Computed values

| Crystal | Symmetry | System | Functional | Remark | A_iso(¹²⁵Te) [MHz] | Anisotropic ¹²⁵Te hyperfine constant b (A∥ = a + 2b) [MHz] |
|---|---|---|---|---|---|---|
| zinc-blende gallium phosphide | F-43m | tellurium-silicon pair (TeP–SiGa), charge +1, spin 1/2, about C3v symmetry, nucleus: Te with 3 Ga at 2.64 Å and 1 Si at 2.87 Å, part of the defect, 2.87 Å from the atom with the most spin | HSE06 | this charge is never the stable one; the isotropic part lacks core polarization; in a test radical the isotropic part was over 25% off the all-electron value | -1209 | -26.8 |